crystal & space group & case & theory & remark & result \\
\hline
Sc$_5$SiS$_5$ (100) surface & #12 & film thickness 16.5 Å & hybrid DFT (HSE06) & - & electronic density of states near the Fermi level (within about 0.2 eV) 0.287 states/eV per atom \\
RuCo$_2$Ni (11-20) surface & #160 & film thickness 3.8 Å & hybrid DFT (HSE06) & doubtful: the run may have ended in a false, metastable or unconverged electronic or spin state & electronic density of states near the Fermi level (within about 0.2 eV) 0.228 states/eV per atom; spin polarization around the Fermi energy 37.24 %; maximum local spin moment 2.230 μB \\
RhCo5Ni2 & Pmmn & (100) surface, 10.1 Å film & vdW-DF2 & - & electronic density of states near the Fermi level (within about 0.2 eV) 0.948 states/eV per atom; spin polarization around the Fermi energy -64.14 %; maximum local spin moment 1.784 μB \\
Ti$_3$TaMo$_8$ (001) surface & #71 & film thickness 4.8 Å & r2SCAN+SOC & - & electronic density of states near the Fermi level (within about 0.2 eV) 1.359 states/eV per atom \\
Ni2Si & P-62m & (10-10) surface, 5.5 Å film & DFT (r2SCAN) & - & electronic density of states near the Fermi level (within about 0.2 eV) 0.649 states/eV per atom \\
BaZn2Sb2 & - & (100) film, about 13 Å thick (on the ordered crystal's own axes), with Hg for the outermost Zn & optB88-vdW & - & electronic density of states near the Fermi level (within about 0.2 eV) 0.432 states/eV per atom \\
Y$_3$Te$_2$Se (100) surface & #139 & film thickness 8.4 Å & r2SCAN+SOC & - & electronic density of states near the Fermi level (within about 0.2 eV) 0.678 states/eV per atom \\
ScHfIr2 & P4/mmm & (110) surface, 4.4 Å film & HISS & doubtful & electronic density of states near the Fermi level (within about 0.2 eV) 0.553 states/eV per atom \\
Au$_{13}$Cu$_2$ (110) surface & #2 & film thickness 7.9 Å & r2SCAN+SOC & - & electronic density of states near the Fermi level (within about 0.2 eV) 0.281 states/eV per atom \\
Mg$_7$Sn (100) surface & #139 & film thickness 11.2 Å & DFT-PBEsol & doubtful & electronic density of states near the Fermi level (within about 0.2 eV) 0.474 states/eV per atom \\
TiSe$_2$ & #194 & freestanding sheet, 1 layer thick & LDA+SOC & - & electronic density of states near the Fermi level (within about 0.2 eV) 0.334 states/eV per atom \\
HfRuSb & F-43m & - & DFT-PBEsol & - & electronic density of states near the Fermi level (within about 0.2 eV) 1.223 states/eV per atom; Fermi-surface average of v$_F$ 2.981 10⁵ m/s \\
Nb3SiN & Cmcm & (110) surface, 12.5 Å film & DFT-PBEsol & - & electronic density of states near the Fermi level (within about 0.2 eV) 0.625 states/eV per atom \\
Hf$_3$RuCu$_2$ & #123 & - & DFT (r2SCAN) & - & electronic density of states near the Fermi level (within about 0.2 eV) 0.903 states/eV per atom \\
ScZnSn (001) surface & #62 & film thickness 12.3 Å & HSEsol & - & electronic density of states near the Fermi level (within about 0.2 eV) 0.395 states/eV per atom \\
TiAl3N4 & I4/mmm & (100) surface, 8.2 Å film & hybrid DFT (HSE06) & - & electronic density of states near the Fermi level (within about 0.2 eV) 0.224 states/eV per atom \\
PtNiGe$_2$ (010) surface & #11 & film thickness 5.4 Å & hybrid DFT (HSE06) & - & electronic density of states near the Fermi level (within about 0.2 eV) 0.402 states/eV per atom \\
Pt$_2$Cu (001) surface & #63 & film thickness 7.7 Å & DFT-PBEsol & - & electronic density of states near the Fermi level (within about 0.2 eV) 1.056 states/eV per atom \\
Co2AgCu & I4/mmm & (100) surface, 3.6 Å film & hybrid DFT (HSE06) & - & electronic density of states near the Fermi level (within about 0.2 eV) 0.271 states/eV per atom \\
Ru2CuAl3 & P4/nmm & (100) surface, 6.3 Å film & DFT-PBEsol & - & electronic density of states near the Fermi level (within about 0.2 eV) 0.510 states/eV per atom \\
Pd$_3$S$_2$ & #155 & - & TM & - & electronic density of states near the Fermi level (within about 0.2 eV) 0.372 states/eV per atom \\
Zr$_2$InAl & #47 & - & DFT-PBEsol & - & electronic density of states near the Fermi level (within about 0.2 eV) 0.743 states/eV per atom; Fermi-surface average of v$_F$ 4.004 10⁵ m/s \\
PtPd$_2$Ag$_6$ & #12 & - & DFT-PBEsol & doubtful & electronic density of states near the Fermi level (within about 0.2 eV) 0.283 states/eV per atom \\
LaRhNiSnSb (100) surface & #129 & film thickness 8.8 Å & DFT (LDA) & doubtful & electronic density of states near the Fermi level (within about 0.2 eV) 0.587 states/eV per atom \\